Calculated properties

With LAK on r²SCAN geometries, we obtain for a Zn atom (bonded to 5 O; 3.80 Å from the defect) at an O vacancy (charge 0; the missing O was bonded to 1 In, 1 Ga and 1 Zn; nearest metals In at 1.6 Å, Ga at 1.6 Å, Zn at 2.7 Å, Zn at 3.1 Å and Ga at 3.4 Å) in InGaZnO4 (amorphous) (remark: such values missed their lab check; a learned potential made the glass) a quadrupole coupling C_Q of ⁶⁷Zn of 12.1 MHz.